RPBE//rev-vdW-DF2 run on Mo(C2H5)Cl3* dissociation into MoCl3* and C2H5* on Mo(110) (remark: this method puts whole depositions too far uphill; a bond is so stretched that an adsorbate may be little more than its pieces) finished: reaction energy relative to isolated adsorbed species, without coadsorbate interactions = 0.16 eV
r2SCAN+rVV10//rev-vdW-DF2 run on loss of one H atom from adsorbed CH3C(CH2)CH2 to the Al/Ir-terminated IrAl(110) surface, leaving CH3C(CH)CH2* and H* (remark: not checked against measurements) finished: reaction energy relative to isolated adsorbed species, without coadsorbate interactions = 0.06 eV
r2SCAN+rVV10 run on α-cristobalite SiO2(101) with 4.9 single silanols per nm², reaction Y-O-H* + Hf(NMe2)4 → Y-O-Hf(NMe2)3* + HNMe2 (next cycle's ligand exchange; following O-H* + YCp3 → O-Y(C5H5)2* + CpH and then O-Y(C5H5)2* + H2O → O-Y(C5H5)(OH)* + CpH and then O-Y(C5H5)(OH)* + H2O → O-Y(OH)2* + CpH; the grafted Y is bonded to three O and one OH of the surface), 1.63 nm² cell (remark: not checked against measurements; a surface group had already gained or lost an atom, unlike in the equation; other bonds change too; the reference surface relaxed to a lower form; the starting fragment isn't quite the equation's) finished: reaction energy ΔE, separated reactants → separated products = -2.99 eV
rev-vdW-DF2 run on *SiH3 → *SiH2 + *H on CoSi2(111) (Si-terminated) (remark: not checked against measurements) finished: reaction energy relative to isolated adsorbed species, without coadsorbate interactions = -0.26 eV
optB88-vdW//rev-vdW-DF2 run on reaction Ru(EtCp)* + H* → Ru* + EtCpH* on Ru(10-15), EtCpH: 1-ethylcyclopentadiene (remark: this method puts whole depositions too far uphill) finished: reaction energy relative to isolated adsorbed species, without coadsorbate interactions = 0.71 eV
optB88-vdW//rev-vdW-DF2 run on elementary step ScHBr2* + H* → ScBr2* + H2* on Al/Sc-terminated Al3Sc(111) (remark: this method puts whole depositions too far uphill) finished: reaction energy relative to isolated adsorbed species, without coadsorbate interactions = 0.53 eV
RPBE//rev-vdW-DF2 run on reaction Ti(CH3CH(CH3)O)(CH3C(CH3)O)* → Ti(CH3CH(CH3)O)* + CH3C(CH3)O* on N/Ti-terminated TiN(100) (remark: this method puts whole depositions too far uphill) finished: reaction energy relative to isolated adsorbed species, without coadsorbate interactions = 1.75 eV
optB88-vdW//rev-vdW-DF2 run on CH3C(O)2CHC(CH2)O + O → CH3C(O)2CC(CH2)O + OH reaction with all species adsorbed on Rh(211) (remark: not checked against measurements) finished: reaction energy relative to isolated adsorbed species, without coadsorbate interactions = -0.08 eV